Simulation summary

At the HSE level, Zr3NbAl2C2 (zirconium niobium aluminum carbide) (P3m1) (remark: doubtful: it includes the strain energy of another functional's geometry) shows a formation energy of -0.76 eV per atom.
At the r²SCAN level, CuMnAs (copper manganese arsenide) (P4/nmm) (under biaxial strain of -1% in the (001) plane) (remark: not the ground state; doubtful: it relaxed to a cell whose proportions differ from the given one's by over 8%) shows a magnetic moment of 1.46 μB per atom.